Relaxed structures from a DFT study of these cases:
- a 2-atom Rh cluster on bare hexagonal La2O3(0001)
- a single Rh adatom on bare hexagonal La2O3(0001)
- a 3-atom Rh cluster on bare hexagonal La2O3(0001)
- a 4-atom Rh cluster on bare hexagonal La2O3(0001)
- a 5-atom Rh cluster on bare hexagonal La2O3(0001)
- a 6-atom Rh cluster on bare hexagonal La2O3(0001)

They can include metastable forms and reference structures, such as a clean host or a free molecule. Learned potentials proposed many of the starting structures, and made any amorphous part.

A slab (La36O54Rh3, net moment 5 μB), relaxed in r2SCAN+rVV10 with the first 45 atoms held:
93
Lattice="11.7859 0 0 -5.893 10.2069 0 0 0 28.8" pbc="T T F"
O 1.963 1.133 2
O 5.892 1.133 2
O 9.821 1.133 2
O -0.001 4.536 2
O 3.928 4.536 2
O 7.856 4.536 2
O -1.965 7.938 2
O 1.963 7.938 2
O 5.892 7.938 2
La -0.001 2.267 2.603
La 3.928 2.267 2.603
La 7.856 2.267 2.603
La -1.965 5.67 2.603
La 1.963 5.67 2.603
La 5.892 5.67 2.603
La -3.93 9.072 2.603
La -0.001 9.072 2.603
La 3.928 9.072 2.603
O 3.928 -0.001 4.106
O 7.856 -0.001 4.106
O 11.785 -0.001 4.106
O 1.963 3.401 4.106
O 5.892 3.401 4.106
O 9.821 3.401 4.106
O -0.001 6.804 4.106
O 3.928 6.804 4.106
O 7.856 6.804 4.106
La 1.963 1.133 5.585
La 5.892 1.133 5.585
La 9.821 1.133 5.585
La -0.001 4.536 5.585
La 3.928 4.536 5.585
La 7.856 4.536 5.585
La -1.965 7.938 5.585
La 1.963 7.938 5.585
La 5.892 7.938 5.585
O -0.001 2.267 6.241
O 3.928 2.267 6.241
O 7.856 2.267 6.241
O -1.965 5.67 6.241
O 1.963 5.67 6.241
O 5.892 5.67 6.241
O -3.93 9.072 6.241
O -0.001 9.072 6.241
O 3.928 9.072 6.241
O 1.959 1.146 8.009
O 5.897 1.141 8.03
O -0.009 4.534 8.001
O 7.862 4.531 8.025
O 3.926 4.55 8.034
O 1.962 7.942 8.004
O 5.887 7.946 8.001
O 9.823 1.106 8.06
O -1.96 7.929 8.081
La 0.001 2.279 8.689
La 3.924 2.276 8.699
La 7.858 2.268 8.709
La -1.959 5.628 8.671
La 1.946 5.673 8.676
La 5.901 5.681 8.677
La 3.921 9.04 8.691
La -3.944 9.092 8.666
La 0.019 9.089 8.682
O 1.907 3.445 10.134
O 9.844 3.358 10.096
O 0.042 6.791 10.145
O 3.872 0.104 10.17
O 5.911 3.473 10.164
O 3.93 6.829 10.174
O 7.785 6.846 10.179
O -5.789 10.123 10.241
O 1.938 10.105 10.194
La -1.962 7.794 11.475
La 3.93 4.706 11.612
La 1.976 1.096 11.713
La 9.83 1.112 11.66
La 0.042 4.494 11.674
La 7.798 4.497 11.683
La 1.939 7.974 11.713
La 5.943 7.972 11.741
La 5.852 1.097 11.79
O 7.871 2.232 12.19
O -1.973 5.589 12.156
O -0.001 2.234 12.258
O 3.831 2.493 12.286
O 1.95 5.715 12.282
O 5.898 5.72 12.311
O -0.115 9.007 12.292
O 3.94 9.071 12.293
O -3.804 9.024 12.482
Rh -2.075 9.634 13.7
Rh 4.337 1.961 14.171
Rh 5.209 0.304 15.533

A slab (La36O54Rh3, net moment 3 μB), relaxed in PBEsol with the first 45 atoms held:
93
Lattice="11.7859 0 0 -5.893 10.2069 0 0 0 28.8" pbc="T T F"
O 1.963 1.133 2
O 5.892 1.133 2
O 9.821 1.133 2
O -0.001 4.536 2
O 3.928 4.536 2
O 7.856 4.536 2
O -1.965 7.938 2
O 1.963 7.938 2
O 5.892 7.938 2
La -0.001 2.267 2.603
La 3.928 2.267 2.603
La 7.856 2.267 2.603
La -1.965 5.67 2.603
La 1.963 5.67 2.603
La 5.892 5.67 2.603
La -3.93 9.072 2.603
La -0.001 9.072 2.603
La 3.928 9.072 2.603
O 3.928 -0.001 4.106
O 7.856 -0.001 4.106
O 11.785 -0.001 4.106
O 1.963 3.401 4.106
O 5.892 3.401 4.106
O 9.821 3.401 4.106
O -0.001 6.804 4.106
O 3.928 6.804 4.106
O 7.856 6.804 4.106
La 1.963 1.133 5.585
La 5.892 1.133 5.585
La 9.821 1.133 5.585
La -0.001 4.536 5.585
La 3.928 4.536 5.585
La 7.856 4.536 5.585
La -1.965 7.938 5.585
La 1.963 7.938 5.585
La 5.892 7.938 5.585
O -0.001 2.267 6.241
O 3.928 2.267 6.241
O 7.856 2.267 6.241
O -1.965 5.67 6.241
O 1.963 5.67 6.241
O 5.892 5.67 6.241
O -3.93 9.072 6.241
O -0.001 9.072 6.241
O 3.928 9.072 6.241
O 1.968 1.135 8.014
O 5.891 1.141 7.99
O 9.818 1.132 8.008
O -0.003 4.545 7.998
O 3.936 4.533 7.992
O 7.848 4.535 7.991
O -1.962 7.93 7.993
O 1.962 7.933 7.989
O 5.891 7.937 7.99
La 3.923 2.267 8.632
La 7.864 2.266 8.634
La -1.974 5.662 8.648
La 1.971 5.665 8.648
La 5.893 5.687 8.633
La 0.001 9.074 8.642
La -0.004 2.279 8.67
La -3.931 9.062 8.657
La 3.928 9.065 8.657
O 1.998 3.436 10.091
O 5.895 3.399 10.114
O 9.781 3.416 10.076
O -3.923 6.8 10.078
O 3.911 6.794 10.085
O -1.908 10.17 10.125
O 1.91 10.175 10.12
O 5.891 10.191 10.059
O 0.013 6.847 10.207
La 3.99 4.498 11.527
La 7.788 4.495 11.527
La 1.971 1.141 11.569
La 9.812 1.141 11.572
La 5.891 1.186 11.557
La 5.893 7.937 11.579
La -1.984 7.958 11.621
La 1.984 7.952 11.624
La 0.007 4.555 11.691
O 0 2.259 12.076
O 3.923 2.264 12.143
O 7.86 2.264 12.148
O 5.892 5.676 12.132
O -3.945 9.087 12.123
O 3.945 9.086 12.123
O -2.143 5.62 12.271
O 2.147 5.621 12.301
O -0.002 9.288 12.456
Rh 0.001 7.852 13.794
Rh -1.248 5.827 14.078
Rh 1.234 5.823 14.099

A slab (La36O54Rh3, net moment 3 μB), relaxed in rev-vdW-DF2 with the first 45 atoms held:
93
Lattice="11.7859 0 0 -5.893 10.2069 0 0 0 28.8" pbc="T T F"
O 1.963 1.133 2
O 5.892 1.133 2
O 9.821 1.133 2
O -0.001 4.536 2
O 3.928 4.536 2
O 7.856 4.536 2
O -1.965 7.938 2
O 1.963 7.938 2
O 5.892 7.938 2
La -0.001 2.267 2.603
La 3.928 2.267 2.603
La 7.856 2.267 2.603
La -1.965 5.67 2.603
La 1.963 5.67 2.603
La 5.892 5.67 2.603
La -3.93 9.072 2.603
La -0.001 9.072 2.603
La 3.928 9.072 2.603
O 3.928 -0.001 4.106
O 7.856 -0.001 4.106
O 11.785 -0.001 4.106
O 1.963 3.401 4.106
O 5.892 3.401 4.106
O 9.821 3.401 4.106
O -0.001 6.804 4.106
O 3.928 6.804 4.106
O 7.856 6.804 4.106
La 1.963 1.133 5.585
La 5.892 1.133 5.585
La 9.821 1.133 5.585
La -0.001 4.536 5.585
La 3.928 4.536 5.585
La 7.856 4.536 5.585
La -1.965 7.938 5.585
La 1.963 7.938 5.585
La 5.892 7.938 5.585
O -0.001 2.267 6.241
O 3.928 2.267 6.241
O 7.856 2.267 6.241
O -1.965 5.67 6.241
O 1.963 5.67 6.241
O 5.892 5.67 6.241
O -3.93 9.072 6.241
O -0.001 9.072 6.241
O 3.928 9.072 6.241
O 1.965 1.134 8.046
O 5.891 1.139 8.026
O 9.82 1.132 8.039
O -0.003 4.545 8.037
O 3.934 4.533 8.028
O 7.851 4.535 8.027
O -1.961 7.93 8.031
O 1.96 7.933 8.027
O 5.891 7.94 8.022
La -0.004 2.277 8.716
La 3.923 2.265 8.677
La 7.865 2.264 8.679
La -1.974 5.663 8.697
La 1.97 5.666 8.697
La 5.893 5.688 8.677
La -3.931 9.063 8.702
La 0.001 9.074 8.688
La 3.928 9.066 8.702
O 5.891 10.189 10.148
O 1.997 3.429 10.177
O 5.895 3.4 10.192
O 9.782 3.408 10.162
O 3.919 6.797 10.167
O 7.854 6.802 10.16
O -1.916 10.178 10.207
O 1.918 10.184 10.202
O 0.012 6.845 10.285
La 3.987 4.5 11.646
La 7.791 4.496 11.647
La 1.97 1.141 11.695
La 9.813 1.141 11.698
La 5.891 1.183 11.678
La 5.892 7.936 11.705
La -1.979 7.957 11.732
La 1.979 7.951 11.736
La 0.007 4.553 11.805
O 0 2.259 12.24
O 3.924 2.264 12.298
O 7.858 2.264 12.303
O 5.892 5.674 12.285
O -3.938 9.084 12.276
O 3.938 9.083 12.276
O -2.13 5.626 12.387
O 2.134 5.627 12.417
O -0.002 9.263 12.565
Rh 0 7.845 13.968
Rh -1.258 5.798 14.257
Rh 1.242 5.794 14.277

A slab (La36O54Rh3, net moment 3 μB), relaxed in PBEsol with the first 45 atoms held:
93
Lattice="11.7859 0 0 -5.893 10.2069 0 0 0 28.8" pbc="T T F"
O 1.963 1.133 2
O 5.892 1.133 2
O 9.821 1.133 2
O -0.001 4.536 2
O 3.928 4.536 2
O 7.856 4.536 2
O -1.965 7.938 2
O 1.963 7.938 2
O 5.892 7.938 2
La -0.001 2.267 2.603
La 3.928 2.267 2.603
La 7.856 2.267 2.603
La -1.965 5.67 2.603
La 1.963 5.67 2.603
La 5.892 5.67 2.603
La -3.93 9.072 2.603
La -0.001 9.072 2.603
La 3.928 9.072 2.603
O 3.928 -0.001 4.106
O 7.856 -0.001 4.106
O 11.785 -0.001 4.106
O 1.963 3.401 4.106
O 5.892 3.401 4.106
O 9.821 3.401 4.106
O -0.001 6.804 4.106
O 3.928 6.804 4.106
O 7.856 6.804 4.106
La 1.963 1.133 5.585
La 5.892 1.133 5.585
La 9.821 1.133 5.585
La -0.001 4.536 5.585
La 3.928 4.536 5.585
La 7.856 4.536 5.585
La -1.965 7.938 5.585
La 1.963 7.938 5.585
La 5.892 7.938 5.585
O -0.001 2.267 6.241
O 3.928 2.267 6.241
O 7.856 2.267 6.241
O -1.965 5.67 6.241
O 1.963 5.67 6.241
O 5.892 5.67 6.241
O -3.93 9.072 6.241
O -0.001 9.072 6.241
O 3.928 9.072 6.241
O 9.82 1.082 8.049
O 1.956 1.154 7.979
O 5.902 1.157 8.005
O -0.014 4.541 7.961
O 3.93 4.545 8.002
O 7.867 4.535 7.996
O 1.968 7.949 7.97
O 5.882 7.949 7.97
O -1.964 7.912 8.064
La -1.95 5.608 8.637
La 1.951 5.673 8.643
La 5.895 5.684 8.643
La -3.939 9.099 8.63
La 0.013 9.094 8.645
La 0 2.295 8.654
La 3.92 2.272 8.662
La 7.872 2.279 8.67
La 3.92 9.017 8.657
O 9.86 3.331 9.984
O 3.873 0.118 10.059
O 1.853 3.494 10.056
O 5.942 3.519 10.136
O 0.087 6.819 10.098
O 3.931 6.798 10.11
O 7.733 6.868 10.158
O -5.729 10.076 10.227
O 1.878 10.059 10.183
La -1.978 7.741 11.37
La 1.998 1.058 11.645
La 9.845 1.096 11.572
La 0.077 4.469 11.599
La 7.771 4.488 11.614
La 3.944 4.762 11.566
La 1.913 7.978 11.644
La 5.867 1.113 11.703
La 5.996 7.986 11.685
O -1.969 5.539 12
O 7.897 2.225 12.08
O 3.796 2.518 12.138
O 0.002 2.211 12.154
O 1.953 5.731 12.212
O 3.951 9.056 12.163
O 5.908 5.746 12.267
O -0.19 8.971 12.284
O -3.667 9.041 12.413
Rh -1.791 9.724 13.45
Rh 4.332 2.069 13.995
Rh 5.363 0.468 15.253

A slab (La36O54Rh3, net moment 3 μB), relaxed in rev-vdW-DF2 with the first 45 atoms held:
93
Lattice="11.7859 0 0 -5.893 10.2069 0 0 0 28.8" pbc="T T F"
O 1.963 1.133 2
O 5.892 1.133 2
O 9.821 1.133 2
O -0.001 4.536 2
O 3.928 4.536 2
O 7.856 4.536 2
O -1.965 7.938 2
O 1.963 7.938 2
O 5.892 7.938 2
La -0.001 2.267 2.603
La 3.928 2.267 2.603
La 7.856 2.267 2.603
La -1.965 5.67 2.603
La 1.963 5.67 2.603
La 5.892 5.67 2.603
La -3.93 9.072 2.603
La -0.001 9.072 2.603
La 3.928 9.072 2.603
O 3.928 -0.001 4.106
O 7.856 -0.001 4.106
O 11.785 -0.001 4.106
O 1.963 3.401 4.106
O 5.892 3.401 4.106
O 9.821 3.401 4.106
O -0.001 6.804 4.106
O 3.928 6.804 4.106
O 7.856 6.804 4.106
La 1.963 1.133 5.585
La 5.892 1.133 5.585
La 9.821 1.133 5.585
La -0.001 4.536 5.585
La 3.928 4.536 5.585
La 7.856 4.536 5.585
La -1.965 7.938 5.585
La 1.963 7.938 5.585
La 5.892 7.938 5.585
O -0.001 2.267 6.241
O 3.928 2.267 6.241
O 7.856 2.267 6.241
O -1.965 5.67 6.241
O 1.963 5.67 6.241
O 5.892 5.67 6.241
O -3.93 9.072 6.241
O -0.001 9.072 6.241
O 3.928 9.072 6.241
O 1.957 1.149 8.013
O 5.903 1.151 8.039
O -0.01 4.537 7.997
O 3.929 4.548 8.038
O 7.864 4.529 8.032
O 1.966 7.946 8.006
O 5.885 7.946 8.006
O 9.818 1.095 8.079
O -1.966 7.921 8.09
La 0.002 2.287 8.701
La 3.921 2.274 8.71
La 7.865 2.273 8.719
La -1.951 5.62 8.677
La 1.948 5.674 8.688
La 5.898 5.681 8.688
La 3.922 9.028 8.704
La -3.943 9.097 8.676
La 0.016 9.09 8.691
O -1.92 3.352 10.094
O 1.886 3.47 10.14
O 3.876 0.108 10.156
O 5.912 3.488 10.208
O 0.063 6.805 10.162
O 3.931 6.817 10.195
O 7.759 6.843 10.217
O 1.9 10.07 10.25
O -5.771 10.099 10.28
La -1.985 7.766 11.486
La 9.845 1.102 11.695
La 0.056 4.477 11.713
La 7.79 4.496 11.724
La 3.935 4.734 11.661
La 2 1.067 11.764
La 5.861 1.119 11.818
La 1.923 7.98 11.758
La 5.974 7.981 11.79
O 7.893 2.233 12.216
O -1.971 5.563 12.182
O 0.007 2.217 12.305
O 3.799 2.507 12.31
O 1.949 5.727 12.333
O 3.948 9.058 12.327
O 5.905 5.736 12.38
O -0.172 8.971 12.406
O -3.715 9.033 12.518
Rh -1.778 9.713 13.639
Rh 4.373 2.071 14.191
Rh 5.467 0.46 15.415

A slab (La36O54Rh4, net moment 6 μB), relaxed in r2SCAN+rVV10 with the first 45 atoms held:
94
Lattice="11.7859 0 0 -5.893 10.2069 0 0 0 28.8" pbc="T T F"
O 1.963 1.133 2
O 5.892 1.133 2
O 9.821 1.133 2
O -0.001 4.536 2
O 3.928 4.536 2
O 7.856 4.536 2
O -1.965 7.938 2
O 1.963 7.938 2
O 5.892 7.938 2
La -0.001 2.267 2.603
La 3.928 2.267 2.603
La 7.856 2.267 2.603
La -1.965 5.67 2.603
La 1.963 5.67 2.603
La 5.892 5.67 2.603
La -3.93 9.072 2.603
La -0.001 9.072 2.603
La 3.928 9.072 2.603
O 3.928 -0.001 4.106
O 7.856 -0.001 4.106
O 11.785 -0.001 4.106
O 1.963 3.401 4.106
O 5.892 3.401 4.106
O 9.821 3.401 4.106
O -0.001 6.804 4.106
O 3.928 6.804 4.106
O 7.856 6.804 4.106
La 1.963 1.133 5.585
La 5.892 1.133 5.585
La 9.821 1.133 5.585
La -0.001 4.536 5.585
La 3.928 4.536 5.585
La 7.856 4.536 5.585
La -1.965 7.938 5.585
La 1.963 7.938 5.585
La 5.892 7.938 5.585
O -0.001 2.267 6.241
O 3.928 2.267 6.241
O 7.856 2.267 6.241
O -1.965 5.67 6.241
O 1.963 5.67 6.241
O 5.892 5.67 6.241
O -3.93 9.072 6.241
O -0.001 9.072 6.241
O 3.928 9.072 6.241
O 5.885 1.14 8.025
O 9.81 1.122 8.022
O 3.912 4.529 8.029
O 7.876 4.532 8.015
O -0.003 4.55 8.018
O -1.974 7.934 8.015
O 1.973 7.934 8.018
O 5.885 7.952 8.03
O 1.986 1.126 8.051
La -0.013 2.276 8.684
La 3.948 2.283 8.679
La 7.854 2.277 8.697
La -1.968 5.67 8.7
La 1.95 5.672 8.677
La 5.906 5.658 8.684
La -3.93 9.05 8.674
La -0.003 9.067 8.677
La 3.92 9.078 8.676
O -1.918 3.364 10.142
O 5.927 3.455 10.107
O 7.821 6.792 10.13
O -0.011 0.049 10.203
O 1.889 3.404 10.197
O 3.935 6.786 10.173
O 0.014 6.864 10.171
O -1.906 10.137 10.229
O 1.913 10.165 10.182
La 2.004 1.103 11.582
La 5.926 1.105 11.699
La 9.813 1.11 11.704
La 7.838 4.538 11.68
La 0.018 4.551 11.706
La 3.91 4.611 11.668
La -1.946 7.923 11.706
La 1.98 7.928 11.654
La 5.831 7.903 11.656
O 7.862 2.273 12.232
O 4.015 2.385 12.213
O -1.972 5.657 12.217
O 1.958 5.7 12.27
O 5.885 5.668 12.294
O -4.008 8.931 12.321
O 3.91 9.058 12.258
O -0.143 2.341 12.469
O 0.121 8.996 12.517
Rh -1.15 9.73 13.918
Rh 1.047 1.833 14.039
Rh 3.583 1.759 14.212
Rh -3.637 9.781 14.208

A slab (La36O54Rh4, net moment 4 μB), relaxed in r2SCAN+rVV10 with the first 45 atoms held:
94
Lattice="11.7859 0 0 -5.893 10.2069 0 0 0 28.8" pbc="T T F"
O 1.963 1.133 2
O 5.892 1.133 2
O 9.821 1.133 2
O -0.001 4.536 2
O 3.928 4.536 2
O 7.856 4.536 2
O -1.965 7.938 2
O 1.963 7.938 2
O 5.892 7.938 2
La -0.001 2.267 2.603
La 3.928 2.267 2.603
La 7.856 2.267 2.603
La -1.965 5.67 2.603
La 1.963 5.67 2.603
La 5.892 5.67 2.603
La -3.93 9.072 2.603
La -0.001 9.072 2.603
La 3.928 9.072 2.603
O 3.928 -0.001 4.106
O 7.856 -0.001 4.106
O 11.785 -0.001 4.106
O 1.963 3.401 4.106
O 5.892 3.401 4.106
O 9.821 3.401 4.106
O -0.001 6.804 4.106
O 3.928 6.804 4.106
O 7.856 6.804 4.106
La 1.963 1.133 5.585
La 5.892 1.133 5.585
La 9.821 1.133 5.585
La -0.001 4.536 5.585
La 3.928 4.536 5.585
La 7.856 4.536 5.585
La -1.965 7.938 5.585
La 1.963 7.938 5.585
La 5.892 7.938 5.585
O -0.001 2.267 6.241
O 3.928 2.267 6.241
O 7.856 2.267 6.241
O -1.965 5.67 6.241
O 1.963 5.67 6.241
O 5.892 5.67 6.241
O -3.93 9.072 6.241
O -0.001 9.072 6.241
O 3.928 9.072 6.241
O 1.925 1.148 7.979
O 9.863 1.169 7.976
O 0.013 4.487 7.988
O 7.825 4.545 8.021
O 3.938 4.551 8.029
O 5.886 7.905 8.049
O 5.891 1.11 8.091
O 1.946 7.938 8.082
O -1.945 7.967 8.102
La 0.004 2.26 8.691
La 3.895 2.264 8.683
La 7.893 2.265 8.691
La -1.947 5.639 8.687
La 1.942 5.644 8.687
La 5.896 5.653 8.679
La -3.956 9.106 8.677
La 0.026 9.074 8.733
La 3.93 9.12 8.691
O 8.159 0.202 10.105
O 3.608 0.172 10.21
O 5.826 3.341 10.239
O 2.065 3.387 10.216
O 9.759 3.508 10.196
O -0.039 6.459 10.176
O 5.879 10.138 10.161
O -3.856 6.777 10.25
O 3.847 6.819 10.265
O 0.072 9.084 11.284
La -1.99 7.996 11.53
La 5.938 1.196 11.618
La 1.967 1.147 11.745
La 9.792 1.107 11.726
La 0.021 4.541 11.726
La 3.924 4.54 11.707
La 2.006 7.846 11.708
La 5.801 7.911 11.671
La 7.868 4.547 11.751
O -0.013 2.259 12.201
O 7.847 2.285 12.327
O 5.884 5.662 12.257
O 1.988 5.638 12.369
O 3.883 9.037 12.361
O -4.124 9.057 12.442
O 3.962 2.368 12.612
O -1.941 5.583 12.606
Rh 4.183 0.886 13.959
Rh -1.636 6.947 14.07
Rh -2.991 9.002 14.149
Rh -0.758 9.08 15.007

A slab (La36O54Rh4), relaxed in r2SCAN+rVV10 with the first 45 atoms held:
94
Lattice="11.7859 0 0 -5.893 10.2069 0 0 0 28.8" pbc="T T F"
O 1.963 1.133 2
O 5.892 1.133 2
O 9.821 1.133 2
O -0.001 4.536 2
O 3.928 4.536 2
O 7.856 4.536 2
O -1.965 7.938 2
O 1.963 7.938 2
O 5.892 7.938 2
La -0.001 2.267 2.603
La 3.928 2.267 2.603
La 7.856 2.267 2.603
La -1.965 5.67 2.603
La 1.963 5.67 2.603
La 5.892 5.67 2.603
La -3.93 9.072 2.603
La -0.001 9.072 2.603
La 3.928 9.072 2.603
O 3.928 -0.001 4.106
O 7.856 -0.001 4.106
O 11.785 -0.001 4.106
O 1.963 3.401 4.106
O 5.892 3.401 4.106
O 9.821 3.401 4.106
O -0.001 6.804 4.106
O 3.928 6.804 4.106
O 7.856 6.804 4.106
La 1.963 1.133 5.585
La 5.892 1.133 5.585
La 9.821 1.133 5.585
La -0.001 4.536 5.585
La 3.928 4.536 5.585
La 7.856 4.536 5.585
La -1.965 7.938 5.585
La 1.963 7.938 5.585
La 5.892 7.938 5.585
O -0.001 2.267 6.241
O 3.928 2.267 6.241
O 7.856 2.267 6.241
O -1.965 5.67 6.241
O 1.963 5.67 6.241
O 5.892 5.67 6.241
O -3.93 9.072 6.241
O -0.001 9.072 6.241
O 3.928 9.072 6.241
O 1.976 1.128 8.021
O 5.876 1.124 8.023
O 9.821 1.136 8.023
O -0.006 4.533 8.021
O 3.929 4.537 8.029
O 7.858 4.537 8.024
O 1.965 7.939 8.03
O 5.888 7.936 8.027
O -1.964 7.953 8.021
La 0.01 2.262 8.699
La 3.928 2.27 8.688
La 7.847 2.261 8.698
La -1.963 5.681 8.699
La 1.945 5.658 8.662
La 5.91 5.66 8.662
La -3.931 9.07 8.686
La 0.002 9.069 8.688
La 3.929 9.091 8.662
O 1.968 3.4 10.142
O 9.816 3.398 10.15
O -0.001 6.809 10.143
O 7.844 0.003 10.151
O 5.889 3.387 10.15
O -3.923 6.825 10.152
O 3.926 6.802 10.155
O -5.875 10.198 10.151
O -1.977 10.199 10.298
La 3.926 4.61 11.583
La 2.026 7.9 11.583
La 5.831 7.903 11.588
La 1.954 1.13 11.748
La 9.818 1.131 11.669
La 0.002 4.538 11.67
La 7.854 4.535 11.669
La -1.974 7.932 11.749
La 5.903 1.14 11.755
O -0.006 2.27 12.241
O -1.964 5.661 12.243
O 1.964 5.668 12.239
O 5.895 5.666 12.23
O 3.927 9.072 12.232
O 7.865 2.271 12.255
O 3.926 2.462 12.362
O -4.102 8.972 12.392
O 0.169 8.971 12.366
Rh 3.92 1.451 14.143
Rh -3.179 9.505 14.141
Rh -0.713 9.474 14.144
Rh 3.994 0.04 16.122

A slab (La36O54Rh4), relaxed in r2SCAN+rVV10 with the first 45 atoms held:
94
Lattice="11.7859 0 0 -5.893 10.2069 0 0 0 28.8" pbc="T T F"
O 1.963 1.133 2
O 5.892 1.133 2
O 9.821 1.133 2
O -0.001 4.536 2
O 3.928 4.536 2
O 7.856 4.536 2
O -1.965 7.938 2
O 1.963 7.938 2
O 5.892 7.938 2
La -0.001 2.267 2.603
La 3.928 2.267 2.603
La 7.856 2.267 2.603
La -1.965 5.67 2.603
La 1.963 5.67 2.603
La 5.892 5.67 2.603
La -3.93 9.072 2.603
La -0.001 9.072 2.603
La 3.928 9.072 2.603
O 3.928 -0.001 4.106
O 7.856 -0.001 4.106
O 11.785 -0.001 4.106
O 1.963 3.401 4.106
O 5.892 3.401 4.106
O 9.821 3.401 4.106
O -0.001 6.804 4.106
O 3.928 6.804 4.106
O 7.856 6.804 4.106
La 1.963 1.133 5.585
La 5.892 1.133 5.585
La 9.821 1.133 5.585
La -0.001 4.536 5.585
La 3.928 4.536 5.585
La 7.856 4.536 5.585
La -1.965 7.938 5.585
La 1.963 7.938 5.585
La 5.892 7.938 5.585
O -0.001 2.267 6.241
O 3.928 2.267 6.241
O 7.856 2.267 6.241
O -1.965 5.67 6.241
O 1.963 5.67 6.241
O 5.892 5.67 6.241
O -3.93 9.072 6.241
O -0.001 9.072 6.241
O 3.928 9.072 6.241
O 1.963 1.149 8.023
O 5.894 1.132 8.021
O 9.817 1.13 8.019
O 0.01 4.529 8.023
O 3.914 4.527 8.023
O 7.857 4.542 8.024
O -1.97 7.935 8.024
O 1.964 7.943 8.02
O 5.895 7.936 8.024
La -0.011 2.262 8.683
La 3.937 2.261 8.683
La 7.858 2.284 8.663
La -1.954 5.664 8.697
La 1.963 5.68 8.684
La 5.882 5.664 8.697
La -3.929 9.084 8.697
La -0.015 9.063 8.664
La 3.943 9.063 8.663
O -0.004 0.018 10.147
O 3.931 0.016 10.147
O -1.953 3.382 10.146
O 5.884 3.39 10.149
O 0.021 6.801 10.145
O 3.911 6.795 10.148
O 7.856 0 10.155
O 7.854 6.806 10.152
O 1.961 3.404 10.312
La 5.954 1.099 11.602
La 9.76 1.098 11.602
La 1.962 8.008 11.601
La 1.964 1.137 11.745
La 0.006 4.531 11.746
La 3.924 4.535 11.745
La 7.854 4.531 11.67
La -1.964 7.94 11.67
La 5.891 7.938 11.67
O 7.858 2.271 12.245
O -1.963 5.668 12.229
O 5.894 5.669 12.239
O -3.927 9.071 12.239
O -0.004 9.069 12.243
O 3.934 9.068 12.239
O -0.168 2.168 12.402
O 4.098 2.17 12.398
O 1.965 5.865 12.403
Rh 0.756 2.704 14.181
Rh 3.172 2.705 14.177
Rh 1.964 4.797 14.182
Rh 1.967 3.401 16.166

A slab (La36O54Rh4, net moment 6 μB), relaxed in PBEsol with the first 45 atoms held:
94
Lattice="11.7859 0 0 -5.893 10.2069 0 0 0 28.8" pbc="T T F"
O 1.963 1.133 2
O 5.892 1.133 2
O 9.821 1.133 2
O -0.001 4.536 2
O 3.928 4.536 2
O 7.856 4.536 2
O -1.965 7.938 2
O 1.963 7.938 2
O 5.892 7.938 2
La -0.001 2.267 2.603
La 3.928 2.267 2.603
La 7.856 2.267 2.603
La -1.965 5.67 2.603
La 1.963 5.67 2.603
La 5.892 5.67 2.603
La -3.93 9.072 2.603
La -0.001 9.072 2.603
La 3.928 9.072 2.603
O 3.928 -0.001 4.106
O 7.856 -0.001 4.106
O 11.785 -0.001 4.106
O 1.963 3.401 4.106
O 5.892 3.401 4.106
O 9.821 3.401 4.106
O -0.001 6.804 4.106
O 3.928 6.804 4.106
O 7.856 6.804 4.106
La 1.963 1.133 5.585
La 5.892 1.133 5.585
La 9.821 1.133 5.585
La -0.001 4.536 5.585
La 3.928 4.536 5.585
La 7.856 4.536 5.585
La -1.965 7.938 5.585
La 1.963 7.938 5.585
La 5.892 7.938 5.585
O -0.001 2.267 6.241
O 3.928 2.267 6.241
O 7.856 2.267 6.241
O -1.965 5.67 6.241
O 1.963 5.67 6.241
O 5.892 5.67 6.241
O -3.93 9.072 6.241
O -0.001 9.072 6.241
O 3.928 9.072 6.241
O 2.001 1.126 8.026
O 5.883 1.148 7.997
O 9.801 1.11 7.997
O 3.902 4.525 8.005
O 7.892 4.532 7.992
O -0.005 4.562 7.991
O -1.983 7.925 7.981
O 1.98 7.928 7.985
O 5.876 7.959 8.002
La -0.016 2.277 8.647
La 3.959 2.287 8.642
La 1.946 5.677 8.644
La 5.91 5.653 8.649
La -3.931 9.044 8.631
La -0.003 9.061 8.643
La 3.914 9.075 8.642
La 7.85 2.277 8.663
La -1.964 5.676 8.668
O 5.965 3.484 10.016
O -1.861 3.315 10.091
O 3.94 6.768 10.124
O 7.79 6.802 10.065
O 0.015 6.917 10.106
O 1.861 10.128 10.127
O 0.004 0.077 10.157
O 1.836 3.392 10.158
O -1.901 10.102 10.18
La 2.015 1.103 11.467
La 5.945 1.07 11.625
La 9.84 1.123 11.63
La 0.014 4.517 11.637
La 7.813 4.533 11.591
La 3.893 4.64 11.6
La -1.94 7.921 11.631
La 1.96 7.939 11.584
La 5.827 7.891 11.568
O 4.044 2.397 12.046
O 7.871 2.268 12.102
O -1.981 5.642 12.059
O 3.914 9.062 12.127
O 1.939 5.705 12.16
O 5.876 5.666 12.208
O -4.019 8.896 12.281
O -0.16 2.335 12.476
O 0.13 8.992 12.495
Rh -1.211 9.72 13.816
Rh 3.632 1.803 14.007
Rh 1.166 1.972 13.951
Rh -3.65 9.901 14.029
